First-principles data

Calculations on one triplet O2 molecule in a-CaMgSi2O6 (at one cell's bottleneck, in a ring of 1 Ca, 5 Si and 6 O atoms, centred 1.24 Å from the nearest atom of the undisturbed glass, closest contact O to Ca 2.34 Å) with rev-vdW-DF2 on r2SCAN+rVV10 geometries (remark: not checked against measurements; a learned potential made the glass; bonds of the glass change; the search can miss sites where the gas takes an electron or reacts; a lower path may be missing) yield an activation energy for permeation, from the gas phase to the top of the easiest path through the glass of 2.40 eV and an E_a for diffusion (highest transition state on the easiest route through the glass vs. the most stable site) of 1.83 eV.

Calculations on an O atom (bonded to 4 Zn; 3.35 Å from the defect) at an O vacancy holding one H (charge +1; as H on metal; the missing O was bonded to 3 Ga; nearest metals Ga at 1.8 Å, Ga at 1.9 Å, Ga at 2.5 Å, Zn at 3.4 Å and Zn at 3.6 Å) in non-crystalline Ga-Zn oxide of metal composition Ga:Zn = 1:2 with r²SCAN (remark: not checked against measurements; a learned potential made the glass; includes a lasting rearrangement of the glass; without the cell's charged background, about 0.2 eV higher per unit of positive charge; with the core hole its sign may differ) yield an initial-state ΔBE(O 1s) vs. the O mean in the defect-free film of 0.11 eV and an initial-state chemical shift of the O 1s XPS binding energy from the same atom's defect-free value of -0.15 eV.

Calculations on Al in place of Si at the coincidence-lattice heterointerface of C54 TiSi2(001) and N-terminated wurtzite AlN(000-1) (solute density one per 0.79 nm², 4:9 coincidence cell, 0.1° rotation, AlN strained by 2.5% and 1.9%, cell setting with a shortest and c longest) with GGA-PBEsol (remark: not checked against measurements; an idealized interface, with no sites tried inside the AlN) yield an E_seg at the most stable segregation site, relative to a substitutional site in bulk TiSi2 (negative if bound) of -0.86 eV.

With r2SCAN+rVV10, we obtain for the ligand transfer O* + BF3 → O-BF2* + F*, which hands F to a top Zn atom (originally bonded to 3 O) on bare wurtzite ZnO(10-10) (1.34 nm² cell) (remark: not checked against measurements; a higher saddle may lie on the way; the saddle covers only part of the step) a reverse reaction barrier of 0.11 eV.

Calculations on a Ga atom (bonded to 4 O; 3.88 Å from the defect) at an O vacancy holding one H (charge +1; as H on metal; the missing O was bonded to 3 Ga and 1 Zn; nearest metals Ga at 1.7 Å, Ga at 2.1 Å, Ga at 2.3 Å, Zn at 2.8 Å and Ga at 3.5 Å) in non-crystalline Ga-Zn oxide of metal composition Ga:Zn = 5:1 with r²SCAN (remark: such values missed their lab check; a learned potential made the glass) yield a gallium-71 quadrupolar coupling C_Q of 21.1 MHz and an EFG tensor asymmetry of 0.61.

Calculations on the Be_Ga–Mg_Ga pair in wurtzite gallium mononitride (total magnetic moment 1 μB for q = -1 and 0 μB for q = -2) with r²SCAN (remark: the pair isn't bound at some charges) yield a mass-weighted lattice relaxation ΔQ between the -1 and -2 charge states of 0.74 amu^½ Å and a ΔR_max between charge states -1 and -2 of 0.07 Å.

With r²SCAN, we obtain for interstitial hydrogen in amorphous indium silicon oxide (In:Si = 5:1) (sample #4, 155 atoms) (remark: a learned potential made the glass; not checked against measurements; the RPA puts such levels lower in energy) a position of the (+1/-1) defect level below the bottom of the conduction band (energetically most favourable site for each charge, hydride centres only at -1) of -1.21 eV.

Calculations on a zero-bias junction of FE Hf0.5Zr0.5O2(001) (Pca2_1) with Ta-terminated TaN(111) on both sides (8 cation planes thick, ordered alloy, rock-salt TaN strained to fit the film, abrupt single-domain model, polarization counted from cubic fluorite, with 1 O added for each outermost cation at its top interface, polarized away from the top interface) with RPBE on r2SCAN+rVV10 geometries (remark: not checked against measurements) yield an out-of-plane electric field E_film (negative if opposed to the polarization P) of 5.0 MV/cm.

With r²SCAN, we obtain for BN in the cubic F-43m structure with 6.25% of the N atoms replaced by O (5.3×10²¹ cm⁻³) (periodic charge-neutral doping, pristine r2SCAN lattice constants, SOC not included) (remark: the same calculation in HSE06 missed its lab check; the mass is rough, as the band is strongly mixed) an electron optical effective mass of 0.485 m0 and an intraband plasma frequency of 3.89 eV.

With HSE06 on r2SCAN geometries, we obtain for an In atom (with a share of the trapped electrons; neighbours O at 2.09, 2.18, 2.19 and 2.43 Å; nearest metal Zn at 2.64 Å; 1.78 Å from the defect) at an O vacancy with one H 3.6 Å away (charge -1; as H on metal; the missing O was bonded to 2 In, 1 Ga and 1 Zn; the metals nearest to the vacant site are Zn at 1.8 Å, In at 1.8 Å, Zn at 2.5 Å, In at 2.7 Å and In at 3.5 Å) in amorphous InGaZnO_x (In/Ga/Zn molar ratio 4/1/1) (remark: such values missed their lab check, which had only other elements; a learned potential made the glass; it may ionize in a larger cell; metals trap two of the electrons, and in HSE06 such forms are almost never as stable as charge +1) an indium-115 quadrupolar coupling C_Q of -274 MHz and an EFG tensor asymmetry of 0.72.

Calculations on the Zr_Hf–H_i pair in baddeleyite-type hafnium(IV) oxide (charge 0, spin 1/2, about C1 symmetry, nucleus: O with 3 Hf at 2.13 to 2.21 Å and 1 Zr at 2.21 Å, 2.21 Å from the atom with the most spin) with HSE (remark: this charge is never the stable one) yield an a_iso(¹⁷O) of -0.95 MHz, an anisotropic part b of the ¹⁷O hyperfine interaction (A∥ = a_iso + 2b) of -2.97 MHz, a quadrupolar coupling constant χ of oxygen-17 of -0.89 MHz, an asymmetry parameter of the electric-field-gradient (EFG) tensor of 0.75, a net spin within the atom's Voronoi cell of 0.038 electrons and a p-projected spin magnetization within the atom's PAW sphere of 0.006 electrons.

Calculations on vacancy-compensated Si-doped AlN in the layered hexagonal phase, kept flat, with 6.25% Si and 2.08% vacancies per cation site (epitaxially strained to the (0001) plane of the wurtzite phase at +3% biaxial strain, single Al44Si3N48 SQS) with r2SCAN+rVV10 yield an average AIM (Bader) charge of Al of 2.53 e, an average AIM (Bader) charge of Si of 3.18 e and an average AIM (Bader) charge of N of -2.52 e.

With r2SCAN ΔSCF on r2SCAN+rVV10 geometries, we obtain for a surface Si atom (bonded to O and 2 C, and to O of the adsorbate; 1.7 Å below the adsorbate-free surface's top heavy atom) beside reacted acetylacetone (enol) (turned into C6H11O2 (with CH3 from the slab, on Si)) on amorphous SiO2 with 2.1 OSiMe3 and 2.1 OH per nm² (coverage 0.69 per nm²) (remark: its lab check passed, but had no case like this; one small patch, and a learned potential made the glass; the surface is metastable, as it has a lower form; other products may be lower) an E_B(Si 2p3/2) (adsorbate-free surface E_vac = 0, calibrated to one experimental line) of 106.24 eV, a binding energy offset of the silicon 2p3/2 photoemission peak from the substrate's own peak of -2.14 eV, a Si 2p3/2 XPS shift due to initial-state effects, measured from the substrate's own peak of -1.82 eV and a core-hole screening contribution to the Si 2p3/2 BE shift relative to the substrate signal of -0.32 eV.

Calculations on an O atom (bonded to 2 In and 2 Zn; 3.01 Å from the defect) at an O vacancy (charge 0; the missing O was bonded to 1 In, 1 Ga and 2 Zn; nearest metals Ga at 1.6 Å, Zn at 1.7 Å, In at 2.1 Å, Zn at 2.6 Å and Ga at 3.3 Å) in amorphous InGaZnO_x (In/Ga/Zn molar ratio 1/1/4) with r²SCAN (remark: not checked against measurements; a learned potential made the glass; with the core hole its sign may differ) yield an initial-state ΔBE(O 1s) vs. the O mean in the defect-free film of 0.55 eV and an initial-state chemical shift of the O 1s XPS binding energy from the same atom's defect-free value of 0.03 eV.

With HSE06 (partly with r2SCAN force constants) + T-matrix and Boltzmann transport, we obtain for H_P in cubic boron monophosphide (1×10²⁰ cm⁻³ defects in the +2 charge state, H displaced from the lattice site on relaxation, without phonon–carrier scattering) (remark: the same calculation in r2SCAN missed its lab check on dopants that give free carriers; from a small supercell, whose images affect the defect strongly) a κ_lat(200 K) of 219 W/m·K, a κ_lat(400 K) of 113 W/m·K and a κ_lat(600 K) of 84.9 W/m·K.

With HSE06 on r2SCAN geometries, we obtain for an O atom (bonded to 4 Zn; 2.44 Å from the defect) at interstitial H (charge +1; as a hydroxyl; nearest metals Zn at 2.4 Å, Zn at 2.4 Å, Zn at 2.5 Å, Zn at 2.6 Å and In at 2.8 Å) in non-crystalline In-Zn oxide of metal composition In:Zn = 1:2 (remark: such values missed their lab check; a learned potential made the glass) a NQCC C_Q for ¹⁷O of -2.68 MHz.